compound, case, functional, remark, "ΔΦB,n (> 0 when the effective work function increases) [eV]"
interstitial H in a stack of monoclinic HfO2(010) between Mo(110) electrodes with 5.6 more O per nm², "1.6 Å from the outermost atomic plane of the electrode at interface 1, 9.4×10¹³ cm⁻²", LAK, one site in one model; only its sign was checked against measurements, 0.15
N in place of O in a stack of (010) monoclinic HfO2 between (001) TiN electrodes, "N = 9.4×10¹³ cm⁻², m-HfO2 site coordinated to 3 Hf, 4.3 Å from the electrode's outermost plane at interface 1", LAK, one site in one model; includes another atom's leaving its site; includes a wider rearrangement of the stack; another form of the defect shifts it differently; only its sign was checked against measurements, 0.89
interstitial O in a stack with an a-HfO2 dielectric and W(110) top and bottom electrodes, "2.2 Å from the outermost atomic plane of the electrode at interface 2, 8.8×10¹³ cm⁻²", r2SCAN, one site in one model; includes another atom's leaving its site; includes a wider rearrangement of the stack; another form of the defect shifts it differently; only its sign was checked against measurements, 0.12
Nb-substituted Si site in an a-SiO2 stack with Ru(0001) electrodes on both sides and 1.1 more O per square nanometre, "z = 2.5 Å from the electrode's outer plane, interface 1, 4 O coordination, 10.5×10¹³ cm⁻²", HSE06, one site in one model; run without spin; only its sign was checked against measurements, -0.23
N interstitial in a stack of amorphous HfO2 between two TaN(001) electrodes with 4.8 more O per nm², "1.6 Å from the outermost atomic plane of the electrode at interface 1, 8.0×10¹³ cm⁻²", PBEsol, one site in one model; another form of the defect shifts it differently; only its sign was checked against measurements, 0.08
O vacancy in an orthorhombic-phase Hf0.5Zr0.5O2 stack with TiN(111) top and bottom electrodes and an additional 5.6 O atoms/nm², "site bound to 2 Hf and 2 Zr in the o-Hf0.5Zr0.5O2 layer, 4.1 Å away from the electrode's terminating plane at interface 1, defect density 6.3 × 10¹³ cm⁻²", LAK, one site in one model; another form of the defect shifts it differently; the oxide holds a little charge at the Fermi level; only its sign was checked against measurements, 0.37
interstitial O in a stack with an a-Al2O3 dielectric and Mo(110) top and bottom electrodes, "2.1 Å from the outermost atomic plane of the electrode at interface 1, 8.9×10¹³ cm⁻²", HSE06, one site in one model; only its sign was checked against measurements, -0.06
interstitial H in a stack with an a-Al2O3 dielectric and W(110) top and bottom electrodes, "1.1 Å from the outermost atomic plane of the electrode at interface 1, 8.8×10¹³ cm⁻²", LAK, one site in one model; another form of the defect shifts it differently; only its sign was checked against measurements, -0.17
interstitial H defect in a metal/orthorhombic Hf0.5Zr0.5O2/metal sandwich with W(001) as both electrodes, "1.5 Å from the outermost atomic plane of the electrode at interface 2, 7.5×10¹³ cm⁻²", r2SCAN, one site in one model; only its sign was checked against measurements, -0.04
an O vacancy in a stack of amorphous Ta2O5 between TiN(001) electrodes with 5.2 more O per nm², "2.0 Å from the electrode's outer plane at interface 1, at a site bonded to 1 Ta + 1 Ti, 8.6×10¹³ per cm²", LAK, one site in one model; only its sign was checked against measurements, -0.03
Al_Ti substitution in the TiN(001)/amorphous SiO2/TiN(001) sandwich containing 1.7 extra O per nm², "in the interfacial atomic layer of the electrode at interface 1, 5 N nearest neighbours, areal density 8.6×10¹³ cm⁻²", r2SCAN, one site in one model; only its sign was checked against measurements, -0.01
interstitial O in a stack with an a-HfO2 dielectric and Pt(111) top and bottom electrodes, "1.7 Å from the outermost atomic plane of the electrode at interface 1, 9.9×10¹³ cm⁻²", PBEsol, one site in one model; the defect moves or rebonds away from this site; includes a wider rearrangement of the stack; only its sign was checked against measurements, -0.07
interstitial O in a stack with an a-Al2O3 dielectric and Ru(0001) top and bottom electrodes, "N = 10.5×10¹³ cm⁻², inside the electrode at 3.5 Å from interface 1", HSE06, one site in one model; run without spin; only its sign was checked against measurements, -0.02
V_O in a Ti3AlC(001)/m-HfO2(001)/Ti3AlC(001) stack, "2.0 Å from the outermost atomic plane of the electrode at interface 1, coordinated by 2 Hf and 1 Ti, 7.5×10¹³ cm⁻²", r2SCAN, one site in one model; only its sign was checked against measurements, 0.17
La on Zr's site in a stack of monoclinic ZrO2(010) between TiN(001) electrodes with 5.5 more O per nm², "2.8 Å from the electrode's outer plane at interface 1, at a site bonded to 7 O, 9.2×10¹³ per cm²", HSE06, one site in one model; includes a wider rearrangement of the stack; another form of the defect shifts it differently; only its sign was checked against measurements, 0.28
C vacancy in a stack of monoclinic HfO2(001) between TaC(001) electrodes, "N = 7.5×10¹³ cm⁻², inside the electrode at 4.4 Å from interface 1, first shell of 6 Ta", r2SCAN, one site in one model; only its sign was checked against measurements, -0.01